zircon (ZrSiO4), P_Si–La_Zr center, charge 0, atom: O with 1 P at 1.53 Å, 1 Zr at 2.26 Å and 1 La at 2.51 Å, 1.5 Å from the defect by PBEsol ΔSCF on r2SCAN geometries (remark: such values missed their lab check) → O 1s XPS chemical shift relative to the defect-free host 0.80 eV
HZO (HfZrO4) (space group Pc, No. 7), H_i–Sc_Hf center, polar orthorhombic phase, Hf and Zr in alternate (001) planes, charge -2, atom: O with 2 Zr at 2.10 to 2.40 Å, 1 Sc at 2.14 Å, 1 Hf at 2.22 Å and 3 O at 2.49 to 2.55 Å, 2.1 Å from the defect by HSE06 ΔSCF on r2SCAN geometries (remark: such values missed their lab check) → O 1s XPS chemical shift vs. the equivalent site in the defect-free crystal -0.55 eV, O 1s XPS chemical shift vs. the mean of all oxygen sites in the defect-free crystal -0.79 eV
amorphous In-Zn oxide (In:Zn = 1:5), O atom (neighbours Zn at 1.90 Å (which has 4 O), Zn at 2.06 Å (4 O), In at 2.15 Å (3 O), In at 2.42 Å (6 O); 2.44 Å from the defect) at an O vacancy with one H 3.5 Å away (charge -1; as H on metal; the missing O was bonded to 1 In and 3 Zn; the metals nearest to the vacant site are In at 1.6 Å, Zn at 1.9 Å, Zn at 2.6 Å, Zn at 2.6 Å and Zn at 3.0 Å) by LAK ΔSCF on r2SCAN geometries (remark: not checked against measurements; a learned potential made the glass; metals trap two of the electrons, and in HSE06 such forms are almost never as stable as charge +1; includes a lasting rearrangement of the glass; without the cell's charged background, about 0.2 eV higher per unit of positive charge) → ΔBE(O 1s) relative to the O mean in the defect-free film -0.74 eV
SiO2/GaN (polar faces), O atom (bonded to 1 Si at 1.61 Å and 1 Ga at 1.83 Å with an angle of 155°; 3.0 Å from the defect's centre; 1.0 Å into the amorphous SiO2 from the interface at the Ga face (0001) of GaN) at a Ga dangling bond (backed by three N) with added Cl (charge 0; 0.1 Å into the amorphous SiO2 from the interface at the Ga face (0001) of GaN) in a stack by PBEsol ΔSCF on HSE06 geometries (remark: atoms' shifts narrowly missed their lab check; one small model of the interface) → change in the same atom's O 1s binding energy on introducing the defect -0.04 eV, O 1s binding-energy shift excluding final-state screening, vs. the same atom with no defect 0.21 eV, final-state term of ΔEB(O 1s) relative to the same atom in the defect-free model -0.25 eV
a-InGaZnO4 model prepared by cooling at 3 K/ps, O atom (neighbours Ga at 1.80 Å (which has 4 O), Zn at 1.96 Å (4 O), Zn at 1.99 Å (5 O); 3.98 Å from the defect) at an O vacancy holding one H (charge -1; as H on metal; the missing O was bonded to 2 In and 2 Zn; nearest metals In at 1.7 Å, Zn at 1.9 Å, In at 2.1 Å, Zn at 2.4 Å and Ga at 3.4 Å) by r2SCAN ΔSCF (remark: not checked against measurements; a learned potential made the glass; it may ionize in a larger cell; metals trap two of the electrons, and in HSE06 such forms are almost never as stable as charge +1; without the cell's charged background, about 0.2 eV higher per unit of positive charge) → ΔBE(O 1s) relative to the O mean in the defect-free film -0.77 eV
a-Al2O3/a-InGaZn4O7 stack, O atom (bonded to 2 Al at 1.85 to 1.98 Å and 2 Zn at 2.03 to 2.05 Å; 2.2 Å from the defect's centre; 0.3 Å into the amorphous Al2O3 from the interface) at an O vacancy (charge +2; 0.1 Å into the amorphous Al2O3 from the interface) in a stack by r2SCAN ΔSCF on HSE06 geometries (remark: atoms' shifts narrowly missed their lab check; one small model of the interface; includes a wider rearrangement of the stack) → O 1s CLS vs. mean BE inside defect-free a-Al2O3 0.33 eV
orthorhombic Hf0.5Zr0.5O2(100)/amorphous SiO2 stack, O atom (bonded to 2 Si at 1.69 to 1.73 Å, 1 Zr at 2.47 Å and 1 Hf at 2.82 Å; 2.5 Å from the defect's centre; 0.3 Å into the amorphous SiO2 from the interface) at an O vacancy (charge +2; 0.4 Å into the orthorhombic Hf0.5Zr0.5O2 from the interface) in a stack by PBEsol ΔSCF on HSE06 geometries (remark: atoms' shifts narrowly missed their lab check; one small model of the interface; the alloy is an ordered stand-in; includes this model's interface dipole) → O 1s core-level shift from the average line within undefected orthorhombic-phase Hf0.5Zr0.5O2 2.71 eV, initial-state component of the O 1s BE shift with respect to the mean line in undefected orthorhombic Hf0.5Zr0.5O2 1.75 eV, final-state contribution to the O 1s core-level shift relative to the average line inside defect-free orthorhombic Hf0.5Zr0.5O2 0.96 eV
beta-gallium oxide, Zn_Ga–Al_Ga center, charge -1, on the Ga site with 6 O at 1.94 to 2.07 Å, atom: O with 1 Ga at 1.81 Å, 1 Al at 1.84 Å and 1 Zn at 2.03 Å, 1.8 Å from the defect by HSE06 ΔSCF on r2SCAN geometries (remark: such values missed their lab check) → O 1s XPS chemical shift vs. the equivalent site in the defect-free crystal -0.90 eV, O 1s XPS chemical shift vs. the mean of all oxygen sites in the defect-free crystal -1.13 eV
In-Ga-Zn oxide (amorphous, 3:2:1 metal atomic ratio), O atom (of those within 4 Å) whose 1s level changes most at an O vacancy holding one H (charge -1; with two electrons trapped on metals) by HSE06 ΔSCF on r2SCAN geometries (remark: not checked against measurements; a learned potential made the glass; without the cell's charged background, about 0.2 eV higher per unit of positive charge; most sites may ionize in a larger cell; some sites include a lasting rearrangement of the glass; most sites are probably less stable than at charge +1) → relative O 1s binding energy (O mean in the defect-free film set to zero), mean across the 3 sites with 3 In + 1 Zn coordination -0.18 eV, average O 1s binding energy shift of the 5 O atoms coordinated by 1 In, 1 Ga and 1 Zn, with respect to the O average in the defect-free film -0.46 eV
amorphous HfO2 on monolayer WSe2, O atom (bonded to 1 H at 0.97 Å and 2 Hf at 2.11 to 2.16 Å; bonded to the added H; 0.8 Å into the amorphous HfO2 from the interface) at a Se vacancy with added 2 H (charge +2; 1.3 Å into the monolayer WSe2 from the interface) in a stack by HSE06 ΔSCF on HSE06+D3(BJ) geometries (remark: atoms' shifts narrowly missed their lab check; one small model of the interface) → change in the same atom's O 1s binding energy on introducing the defect 2.58 eV
α-quartz silica (space group P3221, No. 154), Li_i–Al_Si center, charge 0, atom: O with 1 Si at 1.60 Å, 1 Al at 1.77 Å and 1 Li at 1.92 Å, 1.8 Å from the defect by r2SCAN ΔSCF (remark: such values missed their lab check) → O 1s XPS chemical shift relative to the defect-free host -0.74 eV, initial-state contribution to the O 1s core-level shift relative to the perfect crystal -0.64 eV, final-state term of the O 1s CLS (referenced to the defect-free bulk) -0.10 eV
amorphous In-Zn oxide (In:Zn = 1:3), hydroxyl's O at an O vacancy holding two H (charge +2) by HSE06 ΔSCF on r2SCAN geometries (remark: a learned potential made the glass; without the cell's charged background, about 0.2 eV higher per unit of positive charge) → average O 1s binding energy shift of 7 sites with respect to the O average in the defect-free film 1.76 eV, Eb(O 1s, lowest of 7 sites) − Eb(O 1s, defect-free film mean) 1.34 eV, XPS binding-energy shift of O 1s from the oxygen average in the defect-free film (highest value among 7 sites) 2.19 eV